RbC4N5 in P21/c by DFT-r2SCAN → electron polaron coupling constant α 14.2, αh 17.8, average energy of the polar longitudinal-optic modes 17 meV
BiScTeO6 in P-31c by DFT-r2SCAN → electron polaron coupling constant α 2.14, stabilisation energy of the electron polaron 125 meV, electron effective mass including polaronic renormalisation 0.83 m0, αh 2.28, hole polaron binding energy 133 meV, polaron effective mass mp* (holes) 0.98 m0